Simulation summary

Compound  Space group  Theory  Result
LaAuO2  #166  TASK  calculated electronic band gap 3.8 eV
Sr2Ga2Al  #71  HSE06  bulk modulus B 36 GPa